First-principles data

tetragonal Al4Si (I4/m), (110) facet, 13.2 Å thick | hybrid DFT (HSE06) | vacuum work function 4.19 eV
BaCu2Al, thin film exposing the (11-20) face, ca. 13 Å thick, in the ordered crystal's own setting, outermost Ba sites occupied by Sr | hybrid DFT (HSE06) | vacuum work function 3.56 eV
trigonal ScIn5N6 (P31m), C dopant on a N site (site 2 of 3), substitution level 1/18 | N12 | total magnetization of the cell 1 Bohr magnetons | maximum site-projected spin moment 0.362 Bohr magnetons
monoclinic RuFeP4 (P2/m), neutral Fe monovacancy, 24-atom cell, chemical potentials of the pure elements | DFT-LDA (remark: doubtful: it includes the strain energy of another functional's geometry) | formation energy E_f 4.15 eV